[DFT-LDA] Co2 Mn3 [C2/m, #12], (110) slab, 8.8 Å slab (remark: doubtful: it includes the strain energy of another functional's geometry): surface energy γ = 4.26 J/m^2
[r2SCAN meta-GGA] Al4 Co2 Pt1 [C2/m, #12]: cell volume per atom = 13.4 Å³ per atom
[r2SCAN meta-GGA] Ga2 La5 [Ibam, #72], (100) slab, 7.9 Å slab: workfunction = 3.42 eV
[r2SCAN meta-GGA] Cr2GaC [R-3m], (11-20) surface, 4.3 Å film: DOS within ~0.2 eV of EF = 0.685 states/eV per atom, spin polarization near the Fermi level = 21.45 %, maximum local spin moment = 2.032 μ_B
[GGA-PBEsol] Mg3 O1 Sc6 [R3̄m, #166], neutral Sc-on-Mg antisite, 40-atom cell, μi = μi(pure element): E_form = -0.13 eV
[HISS] Mo1 Ta1 [C2/m, #12]: calculated electronic band gap = 0.00 eV
[GGA-PBEsol] Cd1 Dy1 Ni4 [F4̄3m, #216], substitutional La impurity at the Dy site, 1 out of 4 (remark: not the ground state): net μ_spin per cell = 15.87 μ_B, maximum local spin moment = 4.834 μ_B
[BLYP] Cu2 La4 O1 [I4/mmm, #139]: calculated electronic band gap = 0.00 eV
[DFT-LDA] Al1 Co1 Cu1 Ni1 [F4̄3m, #216], (110) slab, 7.9 Å slab: DOS within ~0.2 eV of EF = 1.050 states/eV per atom, spin polarization near the Fermi level = -34.85 %, maximum local spin moment = 0.591 μ_B
[HISS] orthorhombic platinum monosilicide [Pnma, #62]: calculated electronic band gap = 0.00 eV [measured: band gap = 0 eV (B31, a metal, no gap)]
[HSE06 hybrid DFT] Ge3 Mg4 O16 Sn3 [P3m1, #156], neutral Mg vacancy (site 2 of 4), simulation box of 26 atoms: calculated maximum bandgap in the neighbourhood of the Fermi energy = 2.691 eV, net μ_spin per cell = 2 μ_B, maximum local spin moment = 0.434 μ_B
[r2SCAN+SOC] A15 Nb₃Au, substitutional Y impurity at the Nb site, 1 out of 24 (remark: doubtful: it includes the strain energy of another functional's geometry): ΔE_sub = 0.36 eV
[MS-B86bl] F6 K1 Li1 Rh1 Tl1 [F4̄3m, #216]: ΔHf = -2.08 eV/atom
[GGA-PBEsol] Hf1 Mo1 Si6 Ti1 [P2, #3], neutral Mo-on-Hf antisite, simulation box of 36 atoms: DOS within ~0.4 eV of EF = 0.307 states/eV per atom
[r2SCAN meta-GGA] S3 Te1 V1 W1 [P3m1, #156], substitutional P impurity at the S site (site 5 of 6), 1 out of 18: DOS within ~0.4 eV of EF = 0.253 states/eV per atom, spin polarization near the Fermi level = -14.67 %, net μ_spin per cell = 2.862 μ_B, maximum local spin moment = 0.919 μ_B
[MS1] Au1 Nb1 Pt1 [Cmcm, #63], (001) slab, 4.6 Å slab (remark: doubtful: it includes the strain energy of another functional's geometry): surface energy γ = 1.83 J/m^2
[GGA-PBEsol] As1 Ta1 Te1 [Immm, #71], (100) slab, 7.1 Å slab: surface energy γ = 1.19 J/m^2
[GGA-PBEsol] Ir3 Y1 [C2/m, #12]: ΔHf = -0.55 eV/atom
[r2SCAN meta-GGA] Cr2 Hf1 N4 V1 [R3m, #160]: ΔHf = -1.12 eV/atom
[r2SCAN meta-GGA] As4 Ga5 N1 [Imm2, #44], neutral Ga vacancy (next to 1 N), simulation box of 30 atoms (remark: doubtful: the result may have an error that comes from the set-up or the analysis): mean outward NN displacement Δr around the defect = 0.281 Å
[mBEEF] P1 Sc3 Te1 [P2₁/m, #11]: DOS within ~0.4 eV of EF = 0.729 states/eV per atom
[HSE06 hybrid DFT] Bi1 Mg2 P3 Sr4 [Cm, #8]: calculated electronic band gap = 1.24 eV
[PET-MAD-S 1.6 (machine-learned potential)] Cd3 Mg1 S1 Te3 [P3m1, #156]: stiffness matrix element C44 = 10.86 GPa, Poisson's ratio (Voigt–Reuss–Hill average) = 0.354, longitudinal sound speed in the polycrystalline material = 3.425 km/s, transverse elastic wave velocity in the polycrystal = 1.629 km/s, Debye characteristic temperature from elastic data = 171.9 K
[GGA-PBEsol] lanthanum copper oxide (La₂CuO₄) [Cmce, #64], substitutional Te impurity at the Cu site, 1 out of 4: ΔE_sub = 2.31 eV